compound	system	theory	remark	apparent activation energy relative to the gas-phase reactant [eV]
Ru(C2H5)Cp(CO)2_ads → Ru(C2H4)Cp(CO)2_ads + H_ads on Ru(10-15) precovered with 8.9 nm⁻² CO	in-plane cell area 1.69 nm²	r2SCAN+rVV10//rev-vdW-DF2	the same calculation in rev-vdW-DF2 missed its lab check on clean surfaces' barriers; any barrier to entering the layer is left out	-1.98